Simulation summary

two-Si-backed N dangling-bond trap near Si3N4 on polar-face Al0.25Ga0.75N, 3.3 Å into the amorphous Si3N4 from interface 1, the metal face, (0001), of Al0.25Ga0.75N against Si3N4; TASK (remark: one site in one model; one charge is only metastable; the glass itself may hold the carrier; the same calculation in HSE06 missed its lab check); E(+1/0) − E_V, with E_V of Al0.25Ga0.75N: -0.43 eV
an O vacancy near the interface of Al2O3 on Al0.25Ga0.75N(0001), 4.8 Å into the amorphous Al2O3 from interface 1, the Ga face, (0001), of Al0.25Ga0.75N against Al2O3, at a site bonded to 3 Al; TASK (remark: one site in one model; the same calculation in HSE06 missed its lab check); E(+1/0) − E_V, with E_V of Al0.25Ga0.75N: 2.29 eV